layered hexagonal (held flat) AlN with Cr on 16.7% of the cation sites, stress-free, one quasi-random Al40Cr8N48 cell by GGA-PBEsol (remark: not checked against measurements; an electronic state is unsure) => energy relative to the wurtzite-type (B4) structure 75.6 meV per formula unit
the gas-phase reaction InH2I → InH2 + I by PBE0-D3(BJ) => R(In-I_LG) in the reactant, LG = leaving group 2.674 angstrom, total Mayer-Wiberg bond order to the leaving ligand 1.07, relaxed force constant of the cleaved bond, before cleavage 140 N/m, q_Bader(LG), reactant (LG = leaving group) -0.49 e, non-ZPE-corrected dissociation energy to fragments in their unrelaxed geometries 337 kJ/mol
reaction Al(CH3)3* → Al(CH3)2* + CH3* on Al/Ni-terminated NiAl(110) precovered with 3.7 (Cp) per nm², in-plane cell area 1.64 nm² by optB88-vdW//rev-vdW-DF2 (remark: the same calculation in rev-vdW-DF2 missed its lab check on clean surfaces' barriers; it may split as it lands; the barrier may be too high, as the path starts above the reactants' lowest state; the saddle has no imaginary mode on a rigid slab; the saddle is mainly another motion than the bond's breaking) => forward activation barrier from the adsorbed reactant 1.20 eV
bare Ru(0001) surface versus a methylated amorphous SiO2 surface used to model SiOCH, with 2.8 Si-CH3 and 1.4 OH per nm², initial uptake of bis(2,4-dimethylpentadienyl)ruthenium after the inhibitor aniline (100 Pa; a layer with a one-molecule gap in each cell wherever it stays), precursor partial pressure 10 Pa by transition-state theory on r²SCAN+rVV10 (no better than guessing on published processes) (remark: this method missed its lab check on sticking probabilities; first steps on ideal surfaces, not a film's selectivity; one patch of a glass that a learned potential made; the slab may have a lower form; this approach missed its lab check on selectivity; uptake on Ru(0001) may be too high; uptake on SiOCH is rough) => base-10 logarithm of the uptake rate on Ru(0001) relative to SiOCH at 150 °C 10.8, base-10 logarithm of the uptake rate on Ru(0001) relative to SiOCH at 250 °C 9.5, base-10 logarithm of the uptake rate on Ru(0001) relative to SiOCH at 350 °C 8.7